DFT results

crystal & system & functional & remark & solute segregation energy, referenced to a substitutional site in bulk Ru (negative values favour segregation) [eV] \\
\hline
Ti at the (20-21)[1-210] symmetric tilt grain boundary in hcp Ru & substituting for Ru 2.4 Å from the boundary plane, one solute atom per 0.72 nm² & r2SCAN & this method missed its lab check & -0.02 \\